Simulation summary

[optB88-vdW//rev-vdW-DF2] decomposition of surface-bound CHOH to surface-bound HCO and hydrogen adatom on Ru(10-15) (remark: the same calculation in rev-vdW-DF2 missed its lab check): forward barrier E_a,fwd, referenced to the adsorbed reactant = 0.67 eV
[rev-vdW-DF2] the reaction Al(hfac)(CH3)2* → Al(CH3)2* + hfac* on Rh(111), hfac: hexafluoroacetylacetonate (remark: this method missed its lab check; a bond is so stretched that an adsorbate may be little more than its pieces; DFT didn't follow the whole path): forward barrier E_a,fwd, referenced to the adsorbed reactant = 1.05 eV
[rev-vdW-DF2] the reaction cyclo[C(CHCH2)CHCH(O)CHCHCH]* → cyclo[C(CCH2)CHCH(O)CHCHCH]* + H* on Mo(111) (remark: this method missed its lab check): forward barrier E_a,fwd, referenced to the adsorbed reactant = 0.79 eV
[optB88-vdW//rev-vdW-DF2] reaction CpH* → (Cp)* + H* on Si-terminated tetragonal MoSi2(112) (remark: the same calculation in rev-vdW-DF2 missed its lab check): forward barrier E_a,fwd, referenced to the adsorbed reactant = 1.20 eV, transition-state energy relative to the gas-phase reactant = -0.65 eV
[RPBE//rev-vdW-DF2] bond-breaking step IrF6* → IrF5* + F* on fluorine-precovered iridium (111), 5.8 F nm⁻², slab area 1.03 × 10⁻¹⁴ cm² per cell: forward barrier E_a,fwd, referenced to the adsorbed reactant = 0.46 eV, transition-state energy relative to the gas-phase reactant = -0.31 eV, change in apparent activation energy relative to the clean surface, both measured from the gas phase = 0.43 eV
[r2SCAN+rVV10//rev-vdW-DF2] the reaction HCHO* → HCO* + H* on Cu(111) (remark: the same calculation in rev-vdW-DF2 missed its lab check): forward barrier E_a,fwd, referenced to the adsorbed reactant = 0.76 eV, transition-state energy relative to the gas-phase reactant = 0.16 eV